DFT (PBEsol) gives the (1 0 0) La$_{2}$SbTe$_{3}$ surface (P4/nmm) (t$_{film}$ = 8.8 Å) an ionization potential of 4.56 eV.

HISS predicts that the (1 1 0) GeSi$_{2}$ surface (I4$_{1}$/amd) (slab thickness 5.5 Å, H-passivated) (remark: doubtful: the cells may differ in a second way, such as a distortion that only some of them made, so their differences needn't come from the stated change) has an ionization potential of 5.98 eV.

WC gives the (0 0 1) NaBH$_{4}$ surface (P4$_{2}$/nmc) (t$_{film}$ = 11.6 Å) an ionization potential of 6.83 eV.

r²SCAN+rVV10 predicts that an atomically thin sheet of CdAt$_{2}$ (R$\bar{3}$m) (thickness 1 layer) has an ionization potential of 6.04 eV.

DFT-LDA predicts that the Ge₃SSeTe(010) surface (Cm) (7.9-Å-thick slab) has an ionization potential of 5.02 eV.

r²SCAN+D3(BJ)-ATM predicts that the (11$\bar{2}$0) Ca$_{2}$LaBiO$_{6}$ surface (R$\bar{3}$) (t$_{film}$ = 9.0 Å) has an ionization potential of 5.68 eV.

optB86b-vdW gives the (0 1 0) Al$_{2}$O$_{3}$ surface (C2/c) (t$_{film}$ = 11.5 Å) an ionization potential of 7.21 eV.

TASK predicts that the (1 1 0) Bi$_{3}$Te$_{2}$Se$_{2}$ surface (C2/m) (t$_{film}$ = 8.3 Å) has an ionization potential of 4.25 eV.

DFT (PBEsol) gives the (11$\bar{2}$0) RaO surface (P6$_{3}$/mmc) (t$_{film}$ = 15.5 Å) an ionization potential of 2.13 eV.

rVV10 gives an atomically thin sheet of Cu$_{2}$SnBr$_{6}$ (R$\bar{3}$) (thickness 1 layer) an ionization potential of 6.04 eV.

hybrid DFT (HSE06) predicts that the (11$\bar{2}$0) Hf$_{3}$N$_{4}$ surface (R$\bar{3}$m) (t$_{film}$ = 8.5 Å) has an ionization potential of 3.75 eV.

BEEF-vdW predicts that the (0 1 0) YInSe$_{3}$ surface (P2$_{1}$/m) (t$_{film}$ = 8.3 Å) has an ionization potential of 6.01 eV.

DFT-LDA gives the (1 1 0) ThNiPb surface (F$\bar{4}$3m) (t$_{film}$ = 13.9 Å) an ionization potential of 3.75 eV.

DFT (PBEsol) gives a sheet of Pt3Se4Te2 (remark: doubtful) an ionization potential of 5.04 eV.

r²SCAN+D3(BJ) gives the (0 1 0) Mg$_{3}$ZnO$_{4}$ surface (Cm) (t$_{film}$ = 4.9 Å) an ionization potential of 5.66 eV.

hybrid DFT (HSE06) gives a (10-10) film of Rb2NaRhBr6 (about 13 Å thick (on the ordered crystal's own axes), with Cs for the outermost Rb) an ionization potential of 6.24 eV.

DFT-LDA gives the (100) surface of MgZnO2 (P-4m2) (8.1 Å film) an ionization potential of 5.82 eV.

DFT (r2SCAN) predicts that the (0 0 1) Hg$_{3}$ZrSe$_{2}$Br$_{6}$ surface (P2$_{1}$/c) (t$_{film}$ = 6.8 Å) has an ionization potential of 5.65 eV.

hybrid DFT (HSE06) predicts that the (11$\bar{2}$0) YSiO surface (R$\bar{3}$m) (t$_{film}$ = 7.5 Å) has an ionization potential of 3.81 eV.

TPSS predicts that the (1 1 0) Rb$_{2}$PtH$_{6}$ surface (Fm$\bar{3}$m) (t$_{film}$ = 8.9 Å) has an ionization potential of 5.67 eV.

GAM gives an atomically thin sheet of Hf$_{2}$S$_{3}$Se (Pm) (2-layer slab) (remark: doubtful) an ionization potential of 5.88 eV.

optPBE-vdW gives the (1 1 0) Y$_{2}$V$_{2}$O$_{7}$ surface (C2/m) (t$_{film}$ = 16.0 Å) an ionization potential of 3.38 eV.

r²SCAN+D3(BJ) predicts that a sheet of HfTiSnS6 (R3) (2 layers) (remark: doubtful: the cells may differ in a second way, such as a distortion that only some of them made, so their differences needn't come from the stated change) has an ionization potential of 6.77 eV.

DFT-LDA gives an atomically thin sheet of MgCd$_{2}$Cl$_{6}$ (C2/m) (2-layer slab) an ionization potential of 8.10 eV.

HSE06+D3 gives an atomically thin sheet of ScPoBr (Pmmn) (thickness 1 layer) an ionization potential of 5.02 eV.

hybrid DFT (HSE06) gives the (1 1 1) fluorite-type RaF$_{2}$ surface (t$_{film}$ = 11.0 Å) an ionization potential of 8.38 eV.

r²SCAN+rVV10 predicts that the (1 0 0) Sr$_{3}$SiO surface (Pnma) (t$_{film}$ = 7.1 Å) has an ionization potential of 2.06 eV.

MS-B86bl gives an atomically thin sheet of CaPS$_{3}$ (C2/m) (thickness 1 layer) an ionization potential of 6.94 eV.

r²SCAN+SOC gives the (11$\bar{2}$0) NaLuSe$_{2}$ surface (R$\bar{3}$m) (t$_{film}$ = 6.0 Å) an ionization potential of 4.70 eV.

DFT (r2SCAN) predicts that the (0 1 0) Na$_{2}$TlAs surface (P2$_{1}$/m) (t$_{film}$ = 11.3 Å) has an ionization potential of 3.48 eV.

rVV10 predicts that an atomically thin sheet of HfTeSe$_{4}$ (C2/m) (thickness 1 layer) has an ionization potential of 5.83 eV.

HISS+SOC gives a film, in (11$\bar{2}$0) orientation, of TlCdInBr$_{6}$ (thickness ≈ 10 Å) an ionization potential of 7.83 eV.